First-principles data

NaLaO2 (R-3m)
functional: DFT-r2SCAN
formation enthalpy: -2.8 eV atom⁻¹

(SBrF2)(BF4) (P-1)
functional: r2SCAN+D4
formation enthalpy: -2.1 eV atom⁻¹

Cu4AsTe3 (Fmm2)
functional: DFT-PBEsol
formation enthalpy: 0.0 eV atom⁻¹

Hf2Mn3Al (P63/mmc)
functional: DFT-r2SCAN
formation enthalpy: -0.3 eV atom⁻¹